Simulation summary

We ran a learned potential, which relaxed it where DFT didn't on tantalum mercury thallium telluride (TaHgTlTe) [P4/nmm, tetragonal] and found that its MLIP-relaxed volume is 24.18 Å3/atom, its formation energy E_f from a purely MLIP-based relaxation is -0.092 eV atom⁻¹ and its E_hull (ML potential only, no DFT relaxation) is 116 meV atom⁻¹.

We ran a learned potential, which relaxed it where DFT didn't on scandium niobium gallium silicide (ScNb5Ga3Si) [Amm2, orthorhombic] and found that its MLIP-relaxed volume is 16.78 Å3/atom, its formation energy E_f from a purely MLIP-based relaxation is -0.492 eV atom⁻¹ and its E_hull (ML potential only, no DFT relaxation) is 55 meV atom⁻¹.

When CsPdBi [P213] is calculated with the learned potential PET-MAD, at its own relaxed structure and not DFT's, the MLIP-relaxed volume is 35.79 Å3/atom, the formation energy E_f from a purely MLIP-based relaxation is -0.330 eV atom⁻¹ and the E_hull (ML potential only, no DFT relaxation) is 114 meV atom⁻¹.

We ran a learned potential, which relaxed it where DFT didn't on barium calcium silicide (BaCa2Si) [P4/nmm, tetragonal] and found that its MLIP-relaxed volume is 35.76 Å3/atom, its formation energy E_f from a purely MLIP-based relaxation is -0.317 eV atom⁻¹ and its E_hull (ML potential only, no DFT relaxation) is 47 meV atom⁻¹.